Computed values

DFT-PBEsol run on CrSbZr (space group Pnma, orthorhombic), uniaxial strain ε = +1.6% along [010] finished: theoretical band gap = 0.00 eV
LDA+U run on CuInO₅Y₂ (space group P3m1, trigonal) (remark: doubtful: so small a gap may close between the k-points) finished: theoretical band gap = 0.06 eV